Simulation summary

AlBiSe₂ (R-3m) by r2SCAN+rVV10 (remark: metallic, and in good metals electrons carry most of the heat) -> bulk over shear modulus 2.96, longitudinal sound speed 3.82 km/s, transverse sound speed 1.84 km/s, mean sound speed 2.07 km/s, Debye temperature 212 K, minimum lattice thermal conductivity 0.49 W/(m K)
BaTeS2 (Imm2) by r2SCAN+rVV10 -> bulk over shear modulus 2.35, longitudinal sound speed 3.09 km/s, transverse sound speed 1.61 km/s, mean sound speed 1.80 km/s, Debye temperature 172 K, minimum lattice thermal conductivity 0.36 W/(m K)
Mo₂W₅V (I4/mmm) by r2SCAN (remark: metallic, and in good metals electrons carry most of the heat) -> bulk over shear modulus 2.12, longitudinal sound speed 5.57 km/s, transverse sound speed 3.00 km/s, mean sound speed 3.35 km/s, Debye temperature 400 K, minimum lattice thermal conductivity 1.0 W/(m K)
Al₃ScLa₁₂ (P4/mmm) by r2SCAN (remark: metallic, and in good metals electrons carry most of the heat) -> bulk over shear modulus 1.75, longitudinal sound speed 3.32 km/s, transverse sound speed 1.89 km/s, mean sound speed 2.10 km/s, Debye temperature 198 K, minimum lattice thermal conductivity 0.39 W/(m K)
C7H4CdN4O3 (P21/c) by r2SCAN+rVV10 -> bulk over shear modulus 3.39, longitudinal sound speed 3.92 km/s, transverse sound speed 1.80 km/s, mean sound speed 2.03 km/s, Debye temperature 277 K, minimum lattice thermal conductivity 0.88 W/(m K)
Zr2TiPd (P4/mmm) by r2SCAN (remark: metallic, and in good metals electrons carry most of the heat) -> bulk over shear modulus 3.14, longitudinal sound speed 4.79 km/s, transverse sound speed 2.27 km/s, mean sound speed 2.55 km/s, Debye temperature 283 K, minimum lattice thermal conductivity 0.72 W/(m K)
AgCaSr (Cmcm) by r2SCAN (remark: metallic, and in good metals electrons carry most of the heat) -> bulk over shear modulus 2.03, longitudinal sound speed 3.24 km/s, transverse sound speed 1.76 km/s, mean sound speed 1.97 km/s, Debye temperature 181 K, minimum lattice thermal conductivity 0.36 W/(m K)
AlInCa₃ (Cmcm) by r2SCAN (remark: metallic, and in good metals electrons carry most of the heat) -> bulk over shear modulus 1.63, longitudinal sound speed 4.33 km/s, transverse sound speed 2.52 km/s, mean sound speed 2.79 km/s, Debye temperature 267 K, minimum lattice thermal conductivity 0.54 W/(m K)